ScBi2FeO6 [R3] / revPBE (remark: doubtful) / electron effective mass: 3.74 m_e
Sn2GeSi3N8 [Pm], -0.5% biaxial strain in the (001) plane / PBEsol / electron effective mass: 0.34 m_e
Li7NbAs4 [C2/c] / rSCAN / electron effective mass: 0.92 m_e
Ga7AlP3As5 [Pm], +2% biaxial strain in the (001) plane, other dimensions held / PBEsol / electron effective mass: 0.05 m_e